formula; symmetry; case; method; remark; result
cubic Li₃Tl; Fm3̄m; at 3 GPa; HSE; -; "density of states within about 0.2 eV of the Fermi energy 0.315 states/eV per atom; Fermi velocity averaged over the Fermi surface 10.33 10⁵ m/s"
WFe3Si2; P4/mmm; +1.5% uniaxial strain along [100], other dimensions held; HSE12; -; "density of states within about 0.2 eV of the Fermi energy 0.242 states/eV per atom; total energy per atom referenced to zero strain 4.046 meV per atom; uniaxial stress (tension positive) 8.222 GPa"
cubic YPd₂Sn; Fm3̄m; at 7.5 GPa; PBEsol+SOC; -; "density of states within about 0.2 eV of the Fermi energy 0.505 states/eV per atom; Fermi velocity averaged over the Fermi surface 4.986 10⁵ m/s"
tetragonal HfZn₂Si; P4/mmm; -; r²SCAN+D3(BJ)-ATM; -; "density of states within about 0.2 eV of the Fermi energy 0.275 states/eV per atom; Fermi velocity averaged over the Fermi surface 8.110 10⁵ m/s; free-carrier plasma energy averaged over all directions 6.224 eV; ωp (basal plane) 6.555 eV; ωp ∥ c 5.501 eV; direction-averaged ρλ 12.89 10⁻¹⁶ Ω m²"
tetragonal TaV₂; I4/mmm; -; SCAN+rVV10; -; "density of states within about 0.2 eV of the Fermi energy 1.425 states/eV per atom; Fermi velocity averaged over the Fermi surface 3.743 10⁵ m/s"
cubic RuCuP; F4̄3m; same cell size and shape as RuPdP; GGA-PBEsol; -; "density of states within about 0.2 eV of the Fermi energy 0.531 states/eV per atom; Fermi velocity averaged over the Fermi surface 5.837 10⁵ m/s; free-carrier plasma energy averaged over all directions 6.302 eV; direction-averaged ρλ 8.336 10⁻¹⁶ Ω m²"
rhombohedral LaNiZnSi; R3m; same cell size and shape as LaNiZnAl; r²SCAN; -; "density of states within about 0.2 eV of the Fermi energy 0.668 states/eV per atom; Fermi velocity averaged over the Fermi surface 3.773 10⁵ m/s; free-carrier plasma energy averaged over all directions 3.998 eV; ωp (basal plane) 4.214 eV; ωp ∥ c 3.526 eV; direction-averaged ρλ 14.28 10⁻¹⁶ Ω m²"
cubic Co₂GaGe; Fm3̄m; (001) biaxial strain, ε = +4.5%; rev-vdW-DF2; -; "density of states within about 0.2 eV of the Fermi energy 0.686 states/eV per atom; Fermi velocity averaged over the Fermi surface 2.834 10⁵ m/s; spin polarization near EF -8.62 %; maximum local spin moment 0.552 Bohr magnetons; total energy per atom referenced to zero strain 32.52 meV per atom; average in-plane stress (tensile positive) 8.756 GPa"
CaAuSi; P-6m2; -; r²SCAN; -; "density of states within about 0.2 eV of the Fermi energy 0.401 states/eV per atom; Fermi velocity averaged over the Fermi surface 7.048 10⁵ m/s; free-carrier plasma energy averaged over all directions 5.410 eV; ωp (basal plane) 5.241 eV; ωp ∥ c 5.732 eV; direction-averaged ρλ 14.19 10⁻¹⁶ Ω m²"
cubic TaNb₆Au; Pm3̄; -; r²SCAN; doubtful: the average over energy may be far from the value at the Fermi level itself, and can even change the other way; density of states within about 0.2 eV of the Fermi energy 1.280 states/eV per atom
CaRu2S4O2; C2; -; SCAN+rVV10; -; density of states within about 0.2 eV of the Fermi energy 0.716 states/eV per atom
Ni5Ag; P4/mmm; on the lattice of Ni5Cu; optB88-vdW; -; "density of states within about 0.2 eV of the Fermi energy 1.394 states/eV per atom; spin polarization near EF -73.25 %; maximum local spin moment 0.621 Bohr magnetons"